Computed values

## CdZnS2 [P3m1], neutral S interstitial, 32-atom cell
PW91+U results
calculated width of the largest electronic gap close to EF: 1.275 eV
calculated E_gap (HOMO-LUMO): 1.275 eV